Computed values

Crystal; Symmetry; System; Method; Result
Co2SiP; C2/m, #12; (110) face, ISPIN = 1; r2SCAN; surface energy per unit area 1.6 J m⁻²
Sc5Hf2Ta3Os10; I4/mmm, #139; (116) face; r2SCAN; surface energy per unit area 3.1 J m⁻²
LuPO4; I41/a, #88; -; r2SCAN; net magnetization 0.0 μ_B/atom
Ca2Sb2O7; Fd-3m; -; r²SCAN+U; "shear modulus μ 105 GPa; Young's modulus E 259 GPa"
GaAl2P3; Cc; interstitial H; r2SCAN; "H–host binding energy for a single guest atom -1.96 eV; excess volume of the cell with one added H atom over the pristine cell 10.2 Å^3; change in total magnetic moment of the cell on adding one H atom 1 μ_B"
Pt5Zn2Ge; Pbam; -; r2SCAN; "formation energy ΔEcp relative to the most competing phases -15 meV per atom; density of states at the Fermi energy 0.16 per eV per atom"
Zr12Co15Al32; R3m, #160; -; r2SCAN; net magnetization 0.2 μ_B/atom
LiRh8CuIn10; P4/m; -; r²SCAN+rVV10; compression modulus 130 GPa